Within r2SCAN, ScHfZn4 (P4/mmm) (remark: doubtful) is found to have a Drude plasma energy (along c) of 5.140 eV and a resistivity times mean free path, ρλ (along c) of 11.76 10⁻¹⁶ Ω m². Within r2SCAN, Ta2CoAl3 (R-3m) (at 7.5 GPa) (remark: doubtful) is found to have a Drude plasma energy (along c) of 3.711 eV. Within PBEsol, Sc3NiIn2 (P4/mmm) is found to have a Drude plasma energy (along c) of 3.820 eV, a resistivity times mean free path, ρλ (mean over directions) of 14.31 10⁻¹⁶ Ω m², a resistivity times mean free path, ρλ (in the basal plane) of 13.68 10⁻¹⁶ Ω m², a resistivity times mean free path, ρλ (along c) of 15.77 10⁻¹⁶ Ω m², a Poisson's ratio (Hill average) of 0.278 and a longitudinal speed of sound in a polycrystal of 4.906 km/s. Within PBEsol, MgTi2Mo (P4/mmm) (remark: doubtful) is found to have a Drude plasma energy (along c) of 3.300 eV. Within PBEsol, TaPt (R-3m) is found to have a Drude plasma energy (along c) of 5.158 eV, a resistivity times mean free path, ρλ (mean over directions) of 7.503 10⁻¹⁶ Ω m², a resistivity times mean free path, ρλ (in the basal plane) of 6.093 10⁻¹⁶ Ω m², a resistivity times mean free path, ρλ (along c) of 13.97 10⁻¹⁶ Ω m², an energy relative to the P4/mmm structure of 305.8 meV/atom and a Poisson's ratio (Hill average) of 0.324. MoCuNi2 (I4/mmm) was studied in r2SCAN (remark: doubtful), where its Drude plasma energy (along c) equals 3.509 eV. ordered Ba0.5Ca0.5CdAg (P-3m1) (on the lattice of BaCaAu2Ag2) was studied in r2SCAN (remark: doubtful), where its Drude plasma energy (along c) equals 2.749 eV and its resistivity times mean free path, ρλ (along c) equals 31.02 10⁻¹⁶ Ω m². TaV5 (P-3m1) was studied in r2SCAN (remark: doubtful), where its Drude plasma energy (along c) equals 6.386 eV. Within r2SCAN, Ta2AuSi (P4/mmm) (remark: doubtful) is found to have a Drude plasma energy (along c) of 3.839 eV. Within PBEsol, rhodium monoboride (RhB) (P-6m2) (remark: doubtful) is found to have a Drude plasma energy (along c) of 2.703 eV. ditantalum silicide (Ta2Si) (P4/nmm) was studied in PBEsol (remark: doubtful), where its Drude plasma energy (along c) equals 3.935 eV and its resistivity times mean free path, ρλ (along c) equals 15.32 10⁻¹⁶ Ω m². Hf2CS (R-3m) was studied in r2SCAN (remark: doubtful), where its Drude plasma energy (along c) equals 1.474 eV, its resistivity times mean free path, ρλ (mean over directions) equals 24.57 10⁻¹⁶ Ω m² and its resistivity times mean free path, ρλ (along c) equals 90.58 10⁻¹⁶ Ω m².